Calculated properties

AlIn2Cu3O6 [C2/m, monoclinic], +1% (001) biaxial strain / r2SCAN / theoretical band gap 0.9 eV
ZnBaOSe [Pm, monoclinic], -3% (001) biaxial strain / PW91 / theoretical band gap 0.8 eV